formula	space group	case	theory	result
orthorhombic Gd<sub>4</sub>GeO<sub>8</sub>(100) surface	Pnma, orthorhombic	2 O termination above Gd and Ge	r2SCAN	on-site magnetic moment μ of the outermost Gd atoms 6.77 μB
monoclinic manganese phosphorus trisulfide (MnPS<sub>3</sub>)	C2/m, monoclinic	neutral P vacancy, P-rich	r²SCAN+rVV10	unrelaxed E<sub>form</sub> 6.08 eV; change in net magnetic moment 3 μB
4H-silicon carbide	-	complex of a Si-on-C antisite and a native C interstitial	HSE06	binding energy of the complex (energy released on pairing) for Si<sub>C</sub><sup>0</sup> + C<sub>i</sub><sup>0</sup> ⇌ (Si<sub>C</sub>–C<sub>i</sub>)<sup>0</sup> 1.31 eV
orthorhombic CdNaAs	Pnma, orthorhombic	Cd-on-As antisite, at the defect's most favorable μ limit	r²SCAN with HSE06 band edges	energy of formation for net charge +1 with the electron chemical potential at the VBM 0.72 eV; energy of formation for net charge 0 with the electron chemical potential at the VBM 0.95 eV